Ga2Al2C3 in No. 166, (11-20) facet, 5.0 Å slab; PBE; specific surface energy 1.65 J/m^2
Cu2Sb in P4/nmm, (100) surface, 6.1 Å film; PBE; specific surface energy 0.82 J/m^2
Heusler TiFe2Sn in No. 225, (110) facet, 4.2 Å slab; PBEsol (remark: doubtful); specific surface energy 2.00 J/m^2
TaW in No. 65, (100) facet, 11.2 Å slab; PET-MAD-S 1.6 (machine-learned potential); specific surface energy 3.52 J/m^2
AuTl2 in I4/mcm, (101) surface, 11.1 Å film; SevenNet-0 (machine-learned potential); specific surface energy 0.20 J/m^2
Te-I, (0001) facet, 9.9 Å slab; r2SCAN; specific surface energy 0.38 J/m^2
Li2ScBiS4 in C2/m, (010) surface, 5.7 Å film; MACE-MPA-0 (machine-learned potential); specific surface energy 0.72 J/m^2
KAg2SbTe4 in No. 121, (100) facet, 11.0 Å slab; PBEsol; specific surface energy 0.17 J/m^2
ZrTa2 in No. 139, (100) facet, 5.0 Å slab; PET-MAD-S 1.6 (machine-learned potential); specific surface energy 2.24 J/m^2
ZrO2 in No. 137, (100) facet, 5.4 Å slab; PET-OMAD-S (machine-learned potential); specific surface energy 1.77 J/m^2 [measured: ZrO2 (tetragonal, P42/nmc): mean surface energy 0.9 J/m² (nanostructure, surface enthalpy, nanocrystalline samples, area from XRD crystallite size, oxide melt solution calorimetry)]
B-phase VO2, (001) facet, 12.3 Å slab; PBE; specific surface energy 0.36 J/m^2
Nb2GaC in No. 194, (10-10) facet, 5.4 Å slab; LDA; specific surface energy 2.90 J/m^2